First-principles data

Within GGA-PBE, cubic Au2CaIn (No. 225) (on the lattice of YAu2In) is found to have an average nearest-neighbor distance ⟨d_NN⟩ of 3.032 Å and a mean Ca-site bond distance (CN = 8) of 3.032 Å.
Pb2ZrHfO6 (P4mm) was studied in GGA-PBEsol, where its heat of formation equals -2.61 eV per atom.
alpha-cristobalite O2Si was studied in HSE06@PBE, where its calculated bandgap energy equals 7.43 eV. In the lab, O2Si (amorphous) shows a band gap of 8.9 eV (approximate).
Within DFT-LDA, tetragonal AlGaIn2P4 (No. 115) (+1% biaxial strain in the (001) plane) is found to have a calculated lowest direct bandgap of 1.068 eV.
Within r2SCAN+rVV10, Ge5C7 (P3m1) (at 2 GPa) is found to have a DOS near E_F (about ±0.4 eV) of 0.138 states/eV per atom.
chalcopyrite CuSe2Tl (-2.25% biaxial strain in the (110) plane, other dimensions held) was studied in PBE+D3(BJ), where its calculated bandgap energy equals 0.00 eV.
Within HSE06@PBE, Ba2LaTaO6 (C2/m) (-1% biaxial strain in the (001) plane) is found to have a calculated lowest direct bandgap of 5.582 eV.
Within GGA-PBEsol, Sr2CrReO6 (Fm-3m) (+2.4% biaxial strain in the (110) plane, other dimensions held) (remark: doubtful) is found to have a DOS near E_F (about ±0.2 eV) of 0.573 states/eV per atom, an E_strain of 17.06 meV/atom and an avg. in-plane stress (+ = tension) of 9.766 GPa.